Boltzmann equation in r²SCAN gives alpha-MoSi₂ (I4/mmm, no. 139) (remark: without scattering by electrons; metallic, and in good metals electrons carry most of the heat; the lattice part leaves out scattering by electrons, so may be too high) an electronic thermal conductivity at 300 K from the Wiedemann–Franz law (r2SCAN) of 50.00 W/m-K, a ratio of maximum to minimum directional lattice thermal conductivity at 300 K from the Boltzmann transport equation with the r2SCAN functional of 1.28, a κ_lat along the lowest-conductivity axis (T = 300 K, BTE, r²SCAN) of 36.24 W/m-K and an avg. lattice thermal conductivity (LTC) at 300 K with the r2SCAN meta-GGA of 39.6 W/m-K. In the lab, it shows a thermal conductivity of 48.5 W/(m K) (293 K).